We ran PBEsol on a (10-10)-oriented Hf$_2$ZrMo$_3$N$_6$ surface (P-62m) (8.8 Å thick film) and found that its density of states within about 0.2 eV of the Fermi level is 0.453 states/eV per atom.
We ran LDA on MnS$_2$ (R-3m) and found that its density of states within about 0.2 eV of the Fermi level is 0.580 states/eV per atom, its spin polarisation near the Fermi level is -15.55 % and its largest spin moment on one atom is 2.735 μB. In the lab, MnS2 (pyrite, Pa-3) shows an ordered moment of 5 μB (for Mn).
When the (010) surface of HfZrCoSi2 (C2/m) (3.8 Å film) is calculated with r²SCAN, the density of states within about 0.2 eV of the Fermi level is 0.957 states/eV per atom.
When Pd2NiSb6 (P-31m) is calculated with WC, the density of states within about 0.2 eV of the Fermi level is 0.413 states/eV per atom.
We ran LDA on a (100)-oriented LaRhAsO surface (P4/nmm) (6.1 Å thick film) and found that its density of states within about 0.2 eV of the Fermi level is 0.496 states/eV per atom.
We ran GAM on orthorhombic PtSi (Pnma) and found that its density of states within about 0.2 eV of the Fermi level is 0.233 states/eV per atom.
We ran r2SCAN+D3(BJ) on BaSrPt (P3m1) and found that its density of states within about 0.2 eV of the Fermi level is 0.393 states/eV per atom.
We ran HSE12s on a (100)-oriented film of Ag$_4$Al$_3$ (~11 Å slab cut parallel to the {211} planes of the cubic parent structure) (remark: doubtful) and found that its density of states within about 0.2 eV of the Fermi level is 0.378 states/eV per atom.
We ran r²SCAN on a (110)-oriented MnCu$_2$Ga surface (Fm-3m) (8.3 Å thick film) and found that its density of states within about 0.2 eV of the Fermi level is 0.378 states/eV per atom and its largest spin moment on one atom is 4.166 μB.
We ran HSE06 on the (10-10) surface of ScZr2Zn6 (P6/mmm) (19.2 Å film) and found that its density of states within about 0.2 eV of the Fermi level is 0.658 states/eV per atom.
When a (100)-oriented film of SrPdZnSn$_2$ (approximately 9 Å thick, indexed in the ordered unit cell, with Ni on the outermost Pd sites) is calculated with r²SCAN, the density of states within about 0.2 eV of the Fermi level is 0.520 states/eV per atom.
When Sc$_4$RhCu$_2$Ga (R-3m) is calculated with PBEsol, the density of states within about 0.2 eV of the Fermi level is 0.642 states/eV per atom, the shear modulus (Hill average) is 46.98 GPa, the Young's modulus (Hill average) is 122.9 GPa, the elastic constant C11 is 174.1 GPa, the elastic constant C12 is 81.71 GPa and the elastic constant C13 is 62.66 GPa.
When a (11-20)-oriented Hf$_2$S surface (P-3m1) (8.5 Å thick film) is calculated with r²SCAN, the density of states within about 0.2 eV of the Fermi level is 0.507 states/eV per atom.
We ran r²SCAN on the (11-20) surface of Ti4InGeC2 (P-6m2) (4.6 Å film) and found that its density of states within about 0.2 eV of the Fermi level is 0.575 states/eV per atom.
We ran PBEsol on La$_2$AuZnSi$_2$ (P-6m2) and found that its density of states within about 0.2 eV of the Fermi level is 0.896 states/eV per atom, its shear modulus (Hill average) is 45.19 GPa, its Young's modulus (Hill average) is 115.9 GPa, its elastic constant C11 is 167.7 GPa, its elastic constant C12 is 63.25 GPa and its elastic constant C13 is 64.07 GPa.
When Hf$_2$ZrVN$_4$ (R3m) is calculated with r²SCAN, the density of states within about 0.2 eV of the Fermi level is 0.464 states/eV per atom.